First-principles data

compound, symmetry, case, method, remark, result
"TiO2 (anatase, 8 f.u. cell, 1 C in place of Ti)", -, stress σ = 0, DFT (LDA), the same calculation in r2SCAN+rVV10 missed its lab check; these methods wrongly put other TiO2 phases below rutile, relative phase energy E − E(rutile) 43.2 meV per formula unit
an O vacancy near the interface of amorphous HfO2 on amorphous In2O3, -, "6.5 Å into the amorphous In2O3 from interface 1, total charge +2, reaction: H in the O vacancy + H on a nearby anion → the vacancy + H2", HISS + transition-state theory with a kT/h prefactor, one path at one site in one model; may include a change elsewhere in the stack; the reactants have a lower arrangement; not checked against measurements, log10(k_f/s⁻¹) with zero-point energy correction at 125 °C -0.4; log10(k_f/s⁻¹) with zero-point energy correction at 400 °C 5.3
a free-standing (110) film of 3 cation layers cut from polar orthorhombic (Pca21) ZrO2, -, "polar axis c, bare", LDA on r²SCAN+rVV10 geometries, not checked against measurements, ΔE_bulk of the parent phase relative to the m-phase (P21/c) 40.1 meV per cation
Re, "P63/mmc, hexagonal", "Co diffusing by the vacancy mechanism, substitutional on the Re site, paired with V_Re", DFT-r2SCAN, this method missed its lab check on differences between solutes, "activation energy for diffusion including vacancy formation, thermal equilibrium vacancies 4.94 eV; activation energy of diffusion at a fixed vacancy concentration 1.69 eV"
oxygen-deficient Sc-doped rutile TiO2 (2 Ti-site Sc and 1 O vacancy in 8 f.u.), -, "fully strained single-domain (101) epilayer on RuO2, lowest-energy configuration sampled, SG P1, axes as in ideal rutile, at 0 K and constant strain", r²SCAN+rVV10 with PBEsol's Born charges and ε∞, this method missed its lab check; undoped rutile TiO2 comes out much too soft, mean zero-frequency dielectric permittivity ε(0) 36.8; static dielectric constant perpendicular to the film 42.5; zero-frequency relative permittivity along a 36.3; b-axis static k value 34.0; total (ionic + electronic) dielectric constant in the c direction 39.9
zinc-blende BP, "F-43m, cubic", "Be_B, charge state -1, free-carrier scattering neglected, defect concentration 1 × 10²⁰ cm⁻³", HSE06 (partly with r²SCAN force constants) + T-matrix and Boltzmann transport, the same calculation in r2SCAN missed its lab check on dopants that give free carriers, "κ_L (300 K, defect mass perturbation only) 534 W/mK; lattice thermal conductivity κ_L at 300 K including only the force-constant perturbation of the defect 370 W/mK"
"o-Hf0.75Zr0.25O2 (Pca2₁, polar) with 4.69% of O sites vacant and uncompensated", -, "stress-free, single Hf24Zr8O61 special quasirandom structure, lowest-barrier path found without constraints for polarization reversal in 32 formula units", r²SCAN+rVV10, not checked against measurements; the saddle is unconfirmed; a path that begins at a vacancy wasn't tried, ferroelectric switching barrier 60.8 meV per formula unit
decomposition of surface-bound CH3C(O)O to surface-bound CH2C(O)O and hydrogen adatom on Mo(321), -, -, r²SCAN+rVV10//rev-vdW-DF2, not checked against measurements, "reaction energy relative to isolated adsorbed species, without coadsorbate interactions -0.45 eV"
gaseous dimethylsilane (SiH2Me2), -, "C atom (bonded to 3 H and Si; one of 2 alike), free molecule", PBEsol ΔSCF on r²SCAN+rVV10 geometries, -, "C 1s photoelectron peak position on a vacuum-referenced binding-energy scale calibrated with one experimental line 290.21 eV; C 1s XPS peak shift in binding energy, referenced to C with 4 bonded H neighbours in CH4 vapour -0.63 eV"
gaseous GeS, -, name: germanium monosulfide, ωB97M-V//ωB97X-D3(BJ), not checked against measurements, adiabatic ionization potential 9.83 eV; electron affinity (vertical) 0.47 eV; adiabatic electron affinity (AEA) 0.61 eV; anion VDE 0.72 eV
zircon-type HfSiO4, -, "Si_Hf, defect charge +1, electron spin 1/2, point symmetry ~C1", DFT-HSE06, "a lower, rearranged state exists", sum of Hf atomic spin populations -0.01 electrons; sum of O atomic spin populations 1.03 electrons; sum of Si atomic spin populations -0.02 electrons
rutile (110) TiO2/GeO2 SL, -, "2 and 2 cation planes in turn, stress-free, space group Pmma, the ideal rutile cell's axes a ≤ b", r²SCAN+rVV10, this method missed its lab check; the soft mode is very sensitive to the pseudopotentials; undoped rutile TiO2 comes out much too soft, frequency of the a-polarised soft phonon 196 cm^-1; b-axis soft-mode frequency 196 cm^-1; ω_soft (E ∥ c) 76 cm^-1; soft-mode fraction of the ionic dielectric constant along a 0.19; soft-mode fraction of the ionic dielectric constant along b 0.19; soft-mode share of the c-axis lattice permittivity 0.65
amorphous indium gallium oxide with an atomic In:Ga ratio of 3:1, -, "O atom (bonded to 2 In and 1 Ga; to 3 In and 1 Ga without the defect; 1.68 Å from the defect) at interstitial H (charge +1; as a hydroxyl; nearest metals In at 2.5 Å, In at 2.7 Å, In at 2.7 Å, In at 2.9 Å and In at 3.0 Å)", HSE06 on r²SCAN geometries, such values missed their lab check; a learned potential made the glass; includes a lasting rearrangement of the glass, C_Q(¹⁷O) 3.16 MHz
quartz (SiO2), "P3221, trigonal", "(F_i–N_O) defect complex, charge -1, spin 1/2, about C1 symmetry, nucleus: Si with 3 O at 1.62 to 1.63 Å and 1 N at 1.69 Å, 1.69 Å from the atom with the most spin", PBEsol on HSE06 geometries, the isotropic part lacks core polarization, Fermi-contact hyperfine coupling a for silicon-29 26.3 MHz; silicon-29 dipolar hyperfine coupling constant (A∥ − A_iso)/2 -3.10 MHz
amorphous InGaZnO4 (cooled at 3 K/ps), -, "O atom (bonded to 1 In, 1 Ga and 1 Zn; 2.86 Å from the defect) at an O vacancy holding one H (charge +1; as H on metal; the missing O was bonded to 2 Ga and 1 Zn; nearest metals Ga at 1.7 Å, Zn at 1.8 Å, Ga at 2.1 Å, Zn at 3.6 Å and In at 3.6 Å)", HSE06 on r²SCAN geometries, such values missed their lab check; a learned potential made the glass; includes a lasting rearrangement of the glass, C_Q(¹⁷O) 5.49 MHz
the reaction CHCCHC* → 2 CHC* on Ru(0001), -, -, optB88-vdW//rev-vdW-DF2, not checked against measurements, "reaction energy relative to isolated adsorbed species, without coadsorbate interactions 0.06 eV"
an adlayer of SiF on W(110), -, 1.14 nm² cell, RPBE//rev-vdW-DF2, -, "adsorbate formation energy, averaged over all adsorbates at 0.9/nm², with respect to HF(g), SiH4(g) and H2(g) -2.41 eV; adsorbate formation energy, averaged over all adsorbates at 2.6/nm², with respect to HF(g), SiH4(g) and H2(g) -2.43 eV; adsorbate formation energy, averaged over all adsorbates at 5.3/nm², with respect to HF(g), SiH4(g) and H2(g) -2.35 eV; adsorbate formation energy, averaged over all adsorbates at 7.9/nm², with respect to HF(g), SiH4(g) and H2(g) -2.24 eV; adsorbate formation energy, averaged over all adsorbates at 8.8/nm², with respect to HF(g), SiH4(g) and H2(g) -2.16 eV; adsorbate formation energy, averaged over all adsorbates at 10.5/nm², with respect to HF(g), SiH4(g) and H2(g) -2.03 eV"
the reaction Rh(Me-amd)(CO)2* → Rh(CO)2* + Me-amd* on Si-terminated MnP-type RhSi(011) (axes b < a < c), -, "Me-amd: N,N'-dimethylacetamidinate", rev-vdW-DF2, "this method missed its lab check; no saddle, as the path falls straight to the products; the top lies below the separated reactants or products", energy barrier of the proposed pathway from the adsorbed reactant -0.02 eV; E_max(proposed path) − E(gas-phase reactant) -3.64 eV
the gas-phase dissociative electron attachment e⁻ + NiHI → NiH⁻ + I, -, -, B2GP-PLYP-D3(BJ)//ωB97X-D3(BJ), not checked against measurements; a ground state's spin is unsure, "E_th (thermochemical, 0 K) 2.20 eV"
V_O near the a-ZrO2/a-Al2O3 interface, -, "interface 2, depth 3.1 Å into a-Al2O3, 3 aluminum neighbors", HISS, one site in one model; a metastable level in HSE06; the defect moves or rebonds away from this site; not converged with the cell's size; a lower structure may be missing; the same calculation in HSE06 missed its lab check, Fermi level above the amorphous ZrO2 VBM at which charge states +2 and +1 have equal formation energy 5.53 eV
the gas-phase dissociation TaClBr4 → TaClBr3 + Br, -, -, ωB97M-V//ωB97X-D3(BJ), not checked against measurements, bond dissociation energy (BDE) at 0 K 2.65 eV
hydroxylated rutile SnO2(110) with 4.7 terminal OH and 4.7 bridging OH per nm², -, "reaction O-H* + GaMe3 → O-GaMe2* + CH4 (first ligand exchange), surface cell area 1.29 nm²", r²SCAN+rVV10, not checked against measurements; sensitive to the slab's thickness, "precursor-state adsorption energy before reaction (negative = bound) -0.87 eV; reaction energy ΔE, separated reactants → separated products -2.10 eV; reaction energy from separated reactants to adsorbed products, before desorption -2.29 eV; ΔE_des of the gaseous product 0.20 eV"
"rearranged form of bare C54-TiSi2(001), after adsorbing 0.6 Cl per nm²", -, "reaction Cl(g) → Cl(surface), surface unit cell of 1.57 nm²", rev-vdW-DF2//r²SCAN+rVV10, "not checked against measurements; a rebuilt layer, which a real surface needn't reach", "cumulative average reaction energy up to this coverage, starting from zero -4.03 eV"
Rh_6 on clean β-Si3N4(0001), -, not reacted with the substrate, r²SCAN+rVV10, "this method missed its lab check; a larger cell may hold a lower, longer shape; rests on an intact structure that is metastable against reacting with the surface; the program warned about an electronic state; the surface is metastable, as it has a lower form", energy of the heaped or upright form less the flat-lying form 1.16 eV